With DFT-HSE06, we obtain for Tl2MgO4 (thallium magnesium oxide) in Fd-3m a calculated band gap of 1.7 eV.